| Compound | Space group | Functional | Result |
|---|---|---|---|
| Ca2FeTaO6 | P21/m | DFT-r2SCAN | net moment 0.0 μB per atom |
| double perovskite WNiCa$_{2}$O$_{6}$ | - | Boltzmann equation in r2SCAN+U | share of the lattice thermal conductivity that is tunnelling between modes at 300 K by the Boltzmann equation in r2SCAN+U 9.39 %; mean width of the phonons, as a share of their frequency, in r2SCAN+U at 300 K 2.1 % |